DFT results

## a-HfO2 slab with 6.7 surface OH per nm², reaction O-H* + LaCp3 → O-La(C5H5)2* + CpH (LaCp3 = tris(cyclopentadienyl)lanthanum) at a full inhibitor layer of aniline (bound by aniline + OH* → C6H6N* + H2O; 4.2 per nm²), 1.19 nm² cell, gas at 10 Pa
transition-state theory on ωB97M-V//r2SCAN+rVV10 results
remark: not checked against measurements; a surface atom is drawn up, over an unknown barrier; an unconfirmed saddle; one patch of a glass that a learned potential made; with estimated vibrations
log10 of net reaction events per site per second at 150 °C, disregarding competing reactions: -26.7
log10 of net reaction events per site per second at 250 °C, disregarding competing reactions: -22.0
log10 of net reaction events per site per second at 350 °C, disregarding competing reactions: -18.8

## bare TiN(100) slab, reaction [C5H4N]* + Mo(cht)(CO)3 → [C5H4N]Mo(cht)(CO)2* + CO (Mo(cht)(CO)3 = tricarbonyl(cycloheptatriene)molybdenum) at a full inhibitor layer of pyridine (bound by pyridine → C5H4N* + ½ H2; 4.5 per nm²), less one molecule per cell,, 1.78 nm² cell, gas at 10 Pa
transition-state theory on optB88-vdW//r2SCAN+rVV10 results
remark: not checked against measurements; a spectator ligand has slipped on or left its metal; its electronic state is in doubt; with estimated vibrations
log10 of net reaction events per site per second at 150 °C, disregarding competing reactions: -27.7
log10 of net reaction events per site per second at 250 °C, disregarding competing reactions: -23.1
log10 of net reaction events per site per second at 350 °C, disregarding competing reactions: -19.9

## amorphous SiO2 with 4.1 OH per nm², reaction O-H* + Ta(NtBu)(NMe2)3 → O-Ta(NHtBu)(NMe2)3* (Ta(NtBu)(NMe2)3 = (tert-butylimido)tris(dimethylamido)tantalum) at a full inhibitor layer of (dimethylamino)trimethylsilane (bound by SiMe3(NMe2) + H* → SiC3H9* + C2H7N; 2.8 per nm²), less one molecule per cell,, 1.45 nm² cell, gas at 10 Pa
transition-state theory on r2SCAN+rVV10 results
remark: not checked against measurements; one patch of a glass that a learned potential made; the product can fall back, so it assumes a further step that takes 1 s; the slab has a lower form; with estimated vibrations
log10 of net reaction events per site per second at 150 °C, disregarding competing reactions: -3.4
log10 of net reaction events per site per second at 250 °C, disregarding competing reactions: -6.1
log10 of net reaction events per site per second at 350 °C, disregarding competing reactions: -7.9